DFT results

1. methylated a-SiO2 slab modeling SiOCH, bearing 2.8 Si-CH3 groups and 1.4 OH groups per nm², reaction BuNH2 → C4H10N* + H* (by N-H scission, opening one of the surface's Si-O bonds; BuNH2 = butylamine), 1.45 nm² surface unit cell: r2SCAN+rVV10 (remark: one patch of a glass that a learned potential made; the slab may have a lower form) H-O distance at the transition state (a bond that the reaction forms) 1.70 Å, N-Si distance at the transition state (a bond that the reaction forms) 1.90 Å, N-H distance at the transition state (a bond that the reaction breaks) 1.04 Å, O-Si distance at the transition state (a bond that the reaction breaks) 2.45 Å, lower bound on the transition state's imaginary frequency 152 cm-1